Crystal  Space group  System  Functional  Remark  Result
amorphous InGaZnO_x (In/Ga/Zn molar ratio 4/2/3)  -  O atom (bonded to 1 In, 1 Ga and 2 Zn; 3.87 Å from the defect) at interstitial H (charge +1; as a hydroxyl; nearest metals Zn at 2.5 Å, Zn at 2.5 Å, In at 2.5 Å, Ga at 2.8 Å and Ga at 2.8 Å)  LAK on r²SCAN geometries  such values missed their lab check; a learned potential made the glass  ¹⁷O quadrupole coupling constant (C_Q) 1.45 MHz
In(NMe2)3 adsorbed on α-cristobalite SiO2(101) with 4.9 single silanols per nm²  -  coverage 0.61 per nm², reacted: InC6H20N3 (with H2 from the surface, on O)  r²SCAN+rVV10  -  shortest bond from adsorbate In to surface O 2.03 Å; shortest bond from adsorbate N to surface H 1.02 Å; minimum H-bond length, surface O-H···N (H···acceptor distance) 1.57 Å
fcc Ir Σ9 (221)[1-10] symmetrical tilt grain boundary with B impurity  -  1 solute atom per 0.89 nm²  DFT (r2SCAN)  not checked against measurements  solute energy at the most stable free-surface site on either side of the fracture, relative to interstitial solution in bulk Ir (negative = segregates) -1.74 eV
bare Mo(110)  -  reaction MeSH → SMe* + H* (by S-H scission; MeSH = methanethiol), 1.12 nm² cell  r²SCAN+rVV10  not checked against measurements  energy of the adsorbed products relative to the separated reactants -3.50 eV
amorphous InGaZnO_x (In/Ga/Zn molar ratio 1/1/4)  -  O atom (bonded to 1 Ga and 2 Zn at 1.86 to 1.98 Å), melt-quench model no. 1, without defects  HSE06 on r²SCAN geometries  such values missed their lab check; a learned potential made the glass  ¹⁷O quadrupole coupling constant (C_Q) 5.40 MHz
dissociative electron ionisation of an isolated CFClBrI molecule into CFClI⁺, atomic bromine and 2 outgoing electrons  -  -  r²SCAN-D4//ωB97X-D3(BJ)  -  thermochemical threshold Eth(0 K) 10.26 eV
CH2NCCH adsorbed on Ru(10-11)  -  -  RPBE//rev-vdW-DF2  the same calculation in rev-vdW-DF2 missed its lab check  adsorbate binding energy (negative = attractive) -3.24 eV; formation energy taking CH4(g), NH3(g) and H2(g) as reference states 4.23 eV
rock salt AlN with Ca on 25% of the cation sites and Hf on 25% of the cation sites  -  stress-free, one quasi-random Al24Ca12Hf12N48 cell  r²SCAN+rVV10  not checked against measurements  cell length a 4.443 Å
decomposition of adsorbed MoO(OH)Br2 to adsorbed MoO2Br2 and adsorbed H on the silicon-terminated (10-11) face of hexagonal MoSi2  -  -  optB88-vdW//rev-vdW-DF2  the same calculation in rev-vdW-DF2 missed its lab check  forward activation barrier from the adsorbed reactant 0.75 eV
single Ru adatom on Cu(100) with Ta in a quarter of its top layer  -  -  r²SCAN+rVV10  the adatom is metastable, as it's lower once it enters or rearranges the surface; the adatom is partly embedded, or the surface buckles under it; probably depends on the cell's size; the added element's arrangement is assumed  energy change for site exchange with a surface atom -0.571 eV
clean (111) surface of rhodium  -  F atom (bonded to Mo, and to Rh of the surface; one of 4 alike) of intact adsorbed MoF6, surface concentration Γ = 1.01 nm⁻²  r²SCAN ΔSCF on r²SCAN+rVV10 geometries  its lab check passed, but had no case like this  F 1s binding energy (referenced to the Fermi level, calibrated to one measured line) 683.08 eV
Rb5Cd2Tl11 intermetallic  #38  r2SCAN-relaxed structure, a < c < b  DFT (r2SCAN)  -  Sharvin conductance per unit area through the (001) plane 0.0297 ×10¹⁵ S/m²; Sharvin conductance per unit area through the (100) plane 0.228 ×10¹⁵ S/m²; Sharvin conductance per unit area through the (010) plane 0.0414 ×10¹⁵ S/m²; Sharvin conductance per unit area through the (110) plane 0.218 ×10¹⁵ S/m²; Sharvin conductance per unit area through the (101) plane 0.209 ×10¹⁵ S/m²; Sharvin conductance per unit area through the (011) plane 0.0340 ×10¹⁵ S/m²
Pca2_1 ZrO2:Si with 3.12% Si on the cation sublattice and 1.56% uncompensated O vacancies on the O sublattice  -  zero stress, one Zr31SiO63 SQS supercell, coherent switching, oxygen moving across the cation planes, Pbcm pathway  r²SCAN+rVV10  -  mean displacement of the anion sublattice relative to the cation sublattice 0.738 Å; mean effective charge of an anion over its switching displacement -2.04 e
δ-Ni2Si(010) with a flat, clean surface  -  minimal surface repeat unit  r²SCAN + Boltzmann transport  this method missed its lab check on pure metals  diffuse scattering fraction 1 - p (0 for specular scattering) 0.296; one surface's contribution to (ρ − ρ0)d in a thick film, averaged over all current directions 6.19 μΩ cm nm; (ρ − ρ_bulk)·d per surface of a thick film, current parallel to [100] 5.88 μΩ cm nm; (ρ − ρ_bulk)·d per surface of a thick film, current parallel to [001] 6.51 μΩ cm nm; diffuse scattering fraction 1 - p before relaxation (0 for specular scattering) 0.327; Δρ·d per surface, thick-film limit, p = 0 20.95 μΩ cm nm
indium gallium zinc oxide  #10  O_i, ordered cation arrangement, net magnetization 1 μB (q = -1), 0 μB (q = -2)  DFT (r2SCAN)  one charge is never the lowest (negative U); such energies were too low in their lab check  E_abs for electron photoemission to the conduction band from q = -2 (vertical) 1.28 eV; vertical emission energy for radiative hole capture at charge state -2 0.51 eV
the gas-phase reaction Ru(allyl)2(CO)2 + H2 → Ru(allyl)H(CO)2 + propene  -  -  transition-state theory on CCSD(T)//PBE0-D3(BJ)  not checked against measurements; oxidative addition wasn't searched  log10 of the rate per molecule in s⁻¹ at a co-reactant partial pressure of 100 Pa and 200 °C -8.3; log10 of the rate per molecule in s⁻¹ at a co-reactant partial pressure of 100 Pa and 300 °C -6.1; log10 of the rate per molecule in s⁻¹ at a co-reactant partial pressure of 100 Pa and 400 °C -4.5
H atom transfer from adsorbed (CH3)3CN to the Si-terminated Mo3Si(110) surface, leaving CH3C(CH2)(CH3)N*  -  -  rev-vdW-DF2  -  d(C–H) at the transition state for the bond being cleaved 1.63 Å; magnitude of the TS imaginary frequency with the slab atoms held fixed 711 cm-1; Q_ads^TS (Bader, net) -1.60 e; zero-point vibrational energy correction to the forward reaction barrier -0.16 eV
rutile tin(IV) oxide  #136  O_i, most stable configuration of each charge state  hybrid DFT (HSE06)  not checked against measurements  lowest principal elastic dipole moment at charge +2 and EF = Ev (positive sign: defect expands the lattice) 6.6 eV; middle of the three eigenvalues of the elastic dipole P, charge state q = +2, Fermi level pinned at the VBM, P > 0 for expansion 10.8 eV; largest principal value of the elastic dipole tensor in charge state +2 with the Fermi level at the VBM (positive for lattice expansion) 13.8 eV
one Mo atom on free-standing monolayer 1T-SnS2 with one S vacancy in the upper face  -  -  RPBE on r²SCAN+rVV10 geometries  not checked against measurements; from below, a trap on the path costs more to leave; the highest hop lies on one face, not in the crossing  Ea for penetration of the sheet from above, from the landing site 1.35 eV; energy barrier for penetration through the sheet from below, measured from the landing site 1.73 eV
gas-phase reaction Zn(NMe2)2 + NH3 → Zn(NH2)(NMe2) + HNMe2  -  -  CCSD(T)//PBE0-D3(BJ)  not checked against measurements  ΔrH(298 K) -2.8 kJ/mol
elemental silicon  -  H_i-Pt_Si complex, q = 0, point group Cs  RPBE at r²SCAN's lattice  -  d(H–Pt) at the defect (64-atom host supercell, 1 k-point) 1.635 Å
rutile TiO2  P42/mnm  Al on Ti's site, charge 0, spin 1/2, about C1 symmetry, nucleus: O with 2 Ti at 1.89 to 1.98 Å and 1 Al at 1.94 Å, 2.69 Å from the atom with the most spin  hybrid DFT (HSE06)  -  p-orbital spin population in the atom's PAW sphere 0.023 electrons
adsorbed CH2CNH on Si-terminated CoSi2(111)  -  -  detailed balance with unit sticking on optB88-vdW//rev-vdW-DF2  the same calculation in rev-vdW-DF2 missed its lab check on binding energies  base-10 logarithm of the desorption rate constant in s⁻¹ at 200 °C -3.0; base-10 logarithm of the desorption rate constant in s⁻¹ at 300 °C 0.8; base-10 logarithm of the desorption rate constant in s⁻¹ at 400 °C 3.4
gas-phase reaction Ta(N(CH3)2)5 → TaH(N(CH3)2)4 + CH3NCH2  -  -  transition-state theory on ωB97M-V//PBE0-D3(BJ) with Lindemann falloff  this method missed its lab check on main-group rates; the saddle lies below the separated products  log10 of the first-order rate constant in s⁻¹ at 300 °C under 100 Pa of N2 -0.7